First-principles data

| Crystal | Symmetry | System | Method | Remark | Result |
|---|---|---|---|---|---|
| BaCaMgP2 | Cmc2_1 | - | r2SCAN+rVV10 and r2SCAN | signs depend on the cell's orientation | e15 component of the piezoelectric stress tensor 0.07 C/m²; e24 component of the piezoelectric stress tensor 0.24 C/m²; e31 component of the piezoelectric stress tensor -0.11 C/m²; e32 component of the piezoelectric stress tensor 0.55 C/m²; e33 component of the piezoelectric stress tensor -0.69 C/m² |
| BaTa2F12 | P1 | - | r2SCAN meta-GGA | signs depend on the cell's orientation | e31 component of the piezoelectric stress tensor 0.00 C/m²; e32 component of the piezoelectric stress tensor 0.05 C/m²; e33 component of the piezoelectric stress tensor -0.34 C/m²; e34 component of the piezoelectric stress tensor -0.19 C/m²; e35 component of the piezoelectric stress tensor -0.08 C/m²; e36 component of the piezoelectric stress tensor -0.04 C/m² |
| Cu2GaAlTe4 | I-4 | at 600 K | r2SCAN+rVV10 | - | median mean free path of heat-carrying phonons 120 nm; median vg of heat-carrying phonons 2.1 km s⁻¹; thermal-conductivity-weighted median phonon lifetime 54 ps |
| ZnInCrSe4 | Imma | - | r2SCAN meta-GGA | - | mean phonon frequency ⟨ω⟩ for Zn atoms 133 1/cm; mean phonon frequency ⟨ω⟩ for In atoms 118 1/cm; mean phonon frequency ⟨ω⟩ for Cr atoms 212 1/cm; mean phonon frequency ⟨ω⟩ for Se atoms 153 1/cm |
| Bi2GeO5 | C2/c | conduction-band electrons | r2SCAN + spin-orbit coupling | - | absolute Seebeck coefficient S(T = 600 K) at doping level N = 1e+18 cm⁻³ -641 uV/K; absolute Seebeck coefficient S(T = 600 K) at doping level N = 1e+19 cm⁻³ -443 uV/K; absolute Seebeck coefficient S(T = 600 K) at doping level N = 1e+20 cm⁻³ -248 uV/K; absolute Seebeck coefficient S(T = 600 K) at doping level N = 1e+21 cm⁻³ -68 uV/K |
| MgGaRhO4 | P4_122 | at 300 K | r2SCAN meta-GGA | - | cutoff frequency for 50% of the phonon heat transport 66 1/cm; cutoff frequency for 90% of the phonon heat transport 124 1/cm |
| Se2Cl2 | P2_1/c | - | r2SCAN+rVV10 | - | vibrational Helmholtz free energy at 50 K 24 meV atom⁻¹; vibrational Helmholtz free energy at 100 K 16 meV atom⁻¹; vibrational Helmholtz free energy at 200 K -12 meV atom⁻¹; vibrational Helmholtz free energy at 298 K -52 meV atom⁻¹; vibrational Helmholtz free energy at 600 K -216 meV atom⁻¹; vibrational Helmholtz free energy at 1000 K -493 meV atom⁻¹ |
| La2ZnO4 | Pnma | - | r2SCAN meta-GGA | - | constant-volume specific heat (Cv, 298 K) 0.362 J/(g K) |
| Ba3Te2Se | Immm | mobile holes (h⁺) | r2SCAN + spin-orbit coupling | - | max. power factor/τ (T = 300 K) 8.2 ×10¹⁰ W/(m K² s); max. power factor/τ (T = 600 K) 25 ×10¹⁰ W/(m K² s); max. power factor/τ (T = 900 K) 39 ×10¹⁰ W/(m K² s) |
| ABW-type CsAlSiO4 | - | mobile holes (h⁺) | HSE06 + spin-orbit coupling | - | absolute Seebeck coefficient S(T = 900 K) at doping level N = 1e+18 cm⁻³ 831 uV/K; absolute Seebeck coefficient S(T = 900 K) at doping level N = 1e+19 cm⁻³ 633 uV/K; absolute Seebeck coefficient S(T = 900 K) at doping level N = 1e+20 cm⁻³ 434 uV/K; absolute Seebeck coefficient S(T = 900 K) at doping level N = 1e+21 cm⁻³ 236 uV/K |
| SrMgSF2 | P4mm | - | r2SCAN meta-GGA | - | max. EO coefficient rij 1.43 pm/V; maximum n³r 8.10 pm/V; largest n³r divided by the dielectric constant along the field 1.03 pm/V |
| MgS | F-43m | electrons | HSE06 + spin-orbit coupling | - | absolute Seebeck coefficient S(T = 900 K) at doping level N = 1e+18 cm⁻³ -493 uV/K; absolute Seebeck coefficient S(T = 900 K) at doping level N = 1e+19 cm⁻³ -301 uV/K; absolute Seebeck coefficient S(T = 900 K) at doping level N = 1e+20 cm⁻³ -159 uV/K |